With DFT-r2SCAN, we obtain for Ba<sub>4</sub>Nb<sub>2</sub>O<sub>9</sub> [P6<sub>3</sub>/m, no. 176] a band center of the strongest IR absorption of 619 cm⁻¹, an intensity of the strongest infrared line of 5460 km/mol, a total intensity of the IR-active modes of 13485 km/mol and a maximum polar-mode LO frequency ω<sub>LO</sub> of 773 cm⁻¹.
With r²SCAN+rVV10, we obtain for Sr<sub>4</sub>CaS<sub>5</sub> [I4/mmm, no. 139] (at 300 K) a phonon frequency below which 50% of the heat is carried of 62 cm⁻¹ and a phonon frequency below which 90% of the heat is carried of 132 cm⁻¹.
Calculations on AuRh(SO<sub>4</sub>)<sub>2</sub> [C2/m, no. 12] with DFT-r2SCAN (remark: has imaginary modes) yield an optical dielectric constant of 4.07, a refraction index of 2.02, a double refraction of 0.244, a sub-bandgap reflectance of 0.114, an electronic polarisability of 20.2 Å³ per formula unit and a maximum polar-mode LO frequency ω<sub>LO</sub> of 1212 cm⁻¹.
With DFT-r2SCAN, we obtain for TbRu2CP [Cmcm, orthorhombic] an electron-phonon resistivity at 300 K of 30.0 μΩ-cm.
Calculations on AgGeBO4 [I-4] with DFT-r2SCAN yield an elastic tensor component C<sub>16</sub> of -0.7 GPa.
Calculations on NaSm<sub>3</sub>SiS<sub>7</sub> [P6<sub>3</sub>, no. 173] with DFT-r2SCAN yield a static dielectric constant of 15.2.
With HSE06+SOC, we obtain for holes in Sb2O3 [Pccn] a thermoelectric power (TEP) at 600 K with doping of 1e+18 per cubic centimetre of 605 μV/K, a thermoelectric power (TEP) at 600 K with doping of 1e+19 per cubic centimetre of 408 μV/K, a thermoelectric power (TEP) at 600 K with doping of 1e+20 per cubic centimetre of 222 μV/K and a thermoelectric power (TEP) at 600 K with doping of 1e+21 per cubic centimetre of 95 μV/K.
Calculations on zirconium tetraiodide [C2/c, no. 15] with r²SCAN+rVV10 (remark: without LO-TO splitting) yield a maximum zone-center phonon frequency (no LO-TO splitting) of 227 cm⁻¹.
Calculations on As<sub>2</sub>Te<sub>2</sub>S [P-1, no. 2] with HSE06+SOC yield an undoped Seebeck coefficient at 600 K in the density-of-states scattering model of -379 μV/K and an undoped Seebeck coefficient at 900 K in the density-of-states scattering model of -308 μV/K.
Calculations on Ca<sub>4</sub>Sb<sub>2</sub>S [I-42d, no. 122] with DFT-r2SCAN (remark: signs depend on the cell's orientation) yield a d14 coefficient for second-harmonic generation of -3.29 pm/V.
With DFT-HSE06, we obtain for lanthanum oxyorthosilicate [C2/c, no. 15] an optical dielectric constant of 3.18, a refraction index of 1.78, a double refraction of 0.044, a sub-bandgap reflectance of 0.079 and an electronic polarisability of 13.1 Å³ per formula unit. In the lab, La2SiO5 (P21/c) shows a refractive index of 1.875 (at 589 nm, greatest principal value).
With r²SCAN+U, we obtain for corkite (PbFe<sub>3</sub>(PO<sub>4</sub>)(SO<sub>4</sub>)(OH)<sub>6</sub>) a d<sub>NN</sub>(H–O) of 0.98 Å, a d<sub>NN</sub>(S–O) of 1.47 Å, a d<sub>NN</sub>(P–O) of 1.52 Å, a d<sub>NN</sub>(Fe–O) of 1.96 Å and a d<sub>NN</sub>(Pb–O) of 2.69 Å.